DFT results

Within DFT (r2SCAN), Mg3N2 (P63/mmc) (at 600 K) is found to have a frequency at 50% cumulative lattice thermal conductivity for 100 nm grains of 164 cm-1 and a frequency at 90% cumulative lattice thermal conductivity for 100 nm grains of 410 cm-1. Within DFT (r2SCAN), Zn2SnS4 (I-42m) (calculated at 300 K) is found to have a κ_lat of 10 W m-1 K-1, a κ_L (isotopically pure) of 10 W m-1 K-1, a lattice thermal conductivity of a polycrystal with 100 nm grains of 4.4 W m-1 K-1, a phonon thermal diffusivity D_ph of 6.0 mm²/s, a C_V of 1.66 MJ/(m³ K) and a heat-capacity-weighted mean anharmonic linewidth relative to frequency (%) of 1.2.